Computed values

tetragonal RhMn3 [I4/mmm] by r2SCAN meta-GGA → N_3d(E_F) of Mn in states/(eV·Mn atom) 0.33, N_4d(E_F) of Rh in states/(eV·Rh atom) 0.24
monoclinic CuPdFe [P21/m] by r2SCAN meta-GGA → N_3d(E_F) of Fe in states/(eV·Fe atom) 0.56, N_4d(E_F) of Pd in states/(eV·Pd atom) 0.23, N_3d(E_F) of Cu in states/(eV·Cu atom) 0.090
orthorhombic Bi2AgF11 [Ibam] by r2SCAN meta-GGA → N_4d(E_F) of Ag in states/(eV·Ag atom) 1.23, N_6s(E_F) of Bi in states/(eV·Bi atom) 0.028, N_6p(E_F) of Bi in states/(eV·Bi atom) 0.004, N_2p(E_F) of F in states/(eV·F atom) 0.041
orthorhombic Ru6MgSc5 [Immm] by r2SCAN meta-GGA → N_3d(E_F) of Sc in states/(eV·Sc atom) 0.36, N_4d(E_F) of Ru in states/(eV·Ru atom) 1.34
orthorhombic Ba6PSe4 [Cmcm] by r2SCAN+rVV10 → N_5d(E_F) of Ba in states/(eV·Ba atom) 0.29, N_3p(E_F) of P in states/(eV·P atom) 0.072, N_4p(E_F) of Se in states/(eV·Se atom) 0.023
triclinic Ga2Au13 [P-1] by r2SCAN meta-GGA → N_5d(E_F) of Au in states/(eV·Au atom) 0.090, N_4s(E_F) of Ga in states/(eV·Ga atom) 0.12, N_4p(E_F) of Ga in states/(eV·Ga atom) 0.46
orthorhombic CuIr5Y6 [Immm] by r2SCAN meta-GGA → N_4d(E_F) of Y in states/(eV·Y atom) 0.33, N_5d(E_F) of Ir in states/(eV·Ir atom) 0.34, N_3d(E_F) of Cu in states/(eV·Cu atom) 0.11
monoclinic Al3Mg9La [C2/m] by r2SCAN meta-GGA → N_5d(E_F) of La in states/(eV·La atom) 0.82, N_4f(E_F) of La in states/(eV·La atom) 0.13, N_3p(E_F) of Al in states/(eV·Al atom) 0.33
tetragonal V2Ba2O5 [P4/mmm] by r2SCAN+U → N_5d(E_F) of Ba in states/(eV·Ba atom) 0.075, N_3d(E_F) of V in states/(eV·V atom) 0.83, N_2p(E_F) of O in states/(eV·O atom) 0.13
orthorhombic MnLaB4 [Pbam] by r2SCAN meta-GGA → N_5d(E_F) of La in states/(eV·La atom) 0.28, N_4f(E_F) of La in states/(eV·La atom) 0.058, N_3d(E_F) of Mn in states/(eV·Mn atom) 0.65, N_2p(E_F) of B in states/(eV·B atom) 0.10
orthorhombic SnIn4Ca [Cmcm] by r2SCAN meta-GGA → N_3d(E_F) of Ca in states/(eV·Ca atom) 0.34, N_5s(E_F) of In in states/(eV·In atom) 0.090, N_5p(E_F) of In in states/(eV·In atom) 0.36, N_5s(E_F) of Sn in states/(eV·Sn atom) 0.075, N_5p(E_F) of Sn in states/(eV·Sn atom) 0.43
Ga3Sn4 [C2/m] by r2SCAN meta-GGA → N_4s(E_F) of Ga in states/(eV·Ga atom) 0.073, N_4p(E_F) of Ga in states/(eV·Ga atom) 0.29, N_5s(E_F) of Sn in states/(eV·Sn atom) 0.058, N_5p(E_F) of Sn in states/(eV·Sn atom) 0.44